Simulation summary

zinc-blende SiC (3C, F-43m) with 6.25% Tl substitution on the C sublattice (3.0×10²¹ dopants/cm³), periodic array of neutral dopants, at the undoped r2SCAN lattice, no spin-orbit coupling by HSE06 on r2SCAN geometries (remark: not checked against measurements; the valence band edge is ill-defined) => computed average energy of the Tl p in-gap band measured from the valence-band maximum 1.66 eV, computed lower bound of the Tl p defect band in the gap, referenced to the VB edge 1.63 eV, computed maximum energy of the Tl p level in the gap above the VBM 1.68 eV, degree of filling of the thallium p level in the forbidden gap 100 %, Tl-atom weight of the Tl p gap level 31 %